First-principles data

TaMnRh6 [#123] | GGA-PBEsol | density: 12.77 g/cm^3 | mean distance to the closest neighbouring atom: 2.677 angstrom | cell length a: 5.399 angstrom | c-axis lattice parameter: 3.808 angstrom | average of the 12 shortest interatomic distances from the Mn site: 2.685 angstrom
Mo2Ru [I4/mmm] | r²SCAN | density: 10.67 g/cm^3 | mean distance to the closest neighbouring atom: 2.672 angstrom | cell length a: 3.138 angstrom | c-axis lattice parameter: 9.258 angstrom | average of the 14 shortest interatomic distances from the Mo site: 2.877 angstrom
BeAg2PbTe4 [#40] | r²SCAN | density: 6.221 g/cm^3 | mean distance to the closest neighbouring atom: 2.625 angstrom | cell length a: 8.813 angstrom | lattice parameter b: 8.987 angstrom | c-axis lattice parameter: 12.70 angstrom | average of the 4 shortest interatomic distances from the Pb site: 2.942 angstrom
CaSrSTe [#160] | HSE | density: 4.001 g/cm^3 | mean distance to the closest neighbouring atom: 3.029 angstrom | cell length a: 4.369 angstrom | c-axis lattice parameter: 21.64 angstrom | average of the 6 shortest interatomic distances from the Ca site: 3.054 angstrom
HfVSe2Te2 [#8] | r2SCAN+D3(BJ) | density: 6.932 g/cm^3 | mean distance to the closest neighbouring atom: 2.633 angstrom | cell length a: 14.41 angstrom | lattice parameter b: 3.669 angstrom | c-axis lattice parameter: 6.493 angstrom | β (conventional cell): 116.3 deg
KFeO3 [#148] | r²SCAN | density: 3.618 g/cm^3 | mean distance to the closest neighbouring atom: 1.983 angstrom | cell length a: 5.045 angstrom | c-axis lattice parameter: 17.86 angstrom | average of the 6 shortest interatomic distances from the K site: 2.677 angstrom
Ba2CuBr6 [I4/mmm] | r²SCAN | density: 5.029 g/cm^3 | mean distance to the closest neighbouring atom: 2.861 angstrom | cell length a: 5.265 angstrom | c-axis lattice parameter: 19.48 angstrom | average distance from the Br site to the atoms in its nearest-neighbour shell: 3.363 angstrom
AuZn5 [#216] | r²SCAN | density: 9.865 g/cm^3 | mean distance to the closest neighbouring atom: 2.640 angstrom | cell length a: 7.066 angstrom | min. NN distance for Au: 2.929 angstrom
SrSnS2 [#38] | r2SCAN+rVV10 | density: 4.573 g/cm^3 | mean distance to the closest neighbouring atom: 2.709 angstrom | cell length a: 4.279 angstrom | lattice parameter b: 4.012 angstrom | c-axis lattice parameter: 11.44 angstrom | average of the 5 shortest interatomic distances from the Sr site: 3.006 angstrom
Cs2ZnS2 [#72] | r²SCAN | density: 4.057 g/cm^3 | mean distance to the closest neighbouring atom: 2.833 angstrom | cell length a: 7.272 angstrom | lattice parameter b: 13.93 angstrom | c-axis lattice parameter: 6.391 angstrom | average of the 10 shortest interatomic distances from the Cs site: 3.675 angstrom
Cu2B2S3Se [#1] | HSE | density: 4.545 g/cm^3 | mean distance to the closest neighbouring atom: 2.037 angstrom | cell length a: 5.802 angstrom | lattice parameter b: 5.802 angstrom | c-axis lattice parameter: 7.219 angstrom
HfZrN2O [I4mm] | HSE | density: 6.006 g/cm^3 | mean distance to the closest neighbouring atom: 2.019 angstrom | cell length a: 3.984 angstrom | c-axis lattice parameter: 10.93 angstrom | average distance from the Zr site to the atoms in its nearest-neighbour shell: 1.958 angstrom
Fe3CoMn2 [#12] | GGA-PBEsol (remark: doubtful) | density: 8.994 g/cm^3 | mean distance to the closest neighbouring atom: 2.418 angstrom | cell length a: 7.797 angstrom | lattice parameter b: 3.434 angstrom | c-axis lattice parameter: 4.909 angstrom | β (conventional cell): 109.1 deg
MnSnPAs [I212121] | GGA-PBEsol (remark: not the ground state) | density: 5.161 g/cm^3 | mean distance to the closest neighbouring atom: 2.366 angstrom | cell length a: 5.277 angstrom | lattice parameter b: 6.107 angstrom | c-axis lattice parameter: 11.16 angstrom | average of the 4 shortest interatomic distances from the Mn site: 2.319 angstrom
Lu2TeS [#194] | r²SCAN | density: 9.251 g/cm^3 | mean distance to the closest neighbouring atom: 2.757 angstrom | cell length a: 3.945 angstrom | c-axis lattice parameter: 13.57 angstrom | min. NN distance for Lu: 2.662 angstrom
TaTe2 [#194] | r2SCAN+rVV10 | density: 8.836 g/cm^3 | mean distance to the closest neighbouring atom: 2.797 angstrom | cell length a: 3.699 angstrom | c-axis lattice parameter: 27.67 angstrom | average of the 6 shortest interatomic distances from the Ta site: 2.797 angstrom; vs measured: TaTe2 (phase not stated): density = 9.4 g/cm³ (monoclinic)
Ta10Si6C [#162] | r²SCAN | density: 12.90 g/cm^3 | mean distance to the closest neighbouring atom: 2.457 angstrom | cell length a: 7.520 angstrom | c-axis lattice parameter: 5.230 angstrom | average distance from the Ta site to the atoms in its nearest-neighbour shell: 2.572 angstrom
CdBe3Se2Te2 [R3m] | HSE | density: 5.104 g/cm^3 | mean distance to the closest neighbouring atom: 2.336 angstrom | cell length a: 3.975 angstrom | c-axis lattice parameter: 39.41 angstrom | average of the 4 shortest interatomic distances from the Be site: 2.387 angstrom
Ba3Gd2Se6 [#139] | GGA-PBEsol | density: 5.427 g/cm^3 | mean distance to the closest neighbouring atom: 2.829 angstrom | cell length a: 5.361 angstrom | c-axis lattice parameter: 25.55 angstrom | average of the 5 shortest interatomic distances from the Gd site: 2.722 angstrom
Mg2HgZnTe4 [#8] | GGA-PBEsol | density: 5.324 g/cm^3 | mean distance to the closest neighbouring atom: 2.711 angstrom | cell length a: 16.66 angstrom | lattice parameter b: 4.489 angstrom | c-axis lattice parameter: 7.771 angstrom | β (conventional cell): 117.7 deg
AlN [Fm-3m], -3% uniaxial strain along [110] | HSE | density: 4.244 g/cm^3 | mean distance to the closest neighbouring atom: 1.982 angstrom | shortest N nearest-neighbour distance: 1.982 angstrom | maximum first-shell N–neighbour separation r_max: 2.042 angstrom | average transverse strain: 0.494 %; vs measured: unstrained AlN (P63mc): density = 3.255 g/cm³ (ceramic, 98-99.8% purity)
C14H14N4S4 [#2] | r2SCAN+D3(BJ) | density: 1.561 g/cm^3 | mean distance to the closest neighbouring atom: 1.200 angstrom | cell length a: 4.926 angstrom | lattice parameter b: 9.138 angstrom | c-axis lattice parameter: 9.266 angstrom | average distance from the S site to the atoms in its nearest-neighbour shell: 1.688 angstrom
Ca2PtZn2 [#71] | GGA-PBEsol | density: 6.426 g/cm^3 | mean distance to the closest neighbouring atom: 2.764 angstrom | cell length a: 4.509 angstrom | lattice parameter b: 5.087 angstrom | c-axis lattice parameter: 9.148 angstrom | average of the 4 shortest interatomic distances from the Pt site: 2.590 angstrom
Cu7Pb [#225] | r²SCAN | density: 10.18 g/cm^3 | mean distance to the closest neighbouring atom: 2.660 angstrom | cell length a: 7.522 angstrom | average of the 12 shortest interatomic distances from the Pb site: 2.660 angstrom